First-principles data

With rev-vdW-DF2, we obtain for Al(CH3)3* → Al(CH3)2* + CH3* on Al-terminated Al3Ti(110) with 3.6 CH3CH(CH3)O nm⁻² preadsorbed (simulation cell of 1.4 nm² in the surface plane) (remark: this method missed its lab check on clean surfaces' barriers; the saddle has no imaginary mode on a rigid slab; the layer rearranges into a higher form than its reference, and a lower one may exist) an apparent activation energy relative to the gas-phase reactant of 0.25 eV.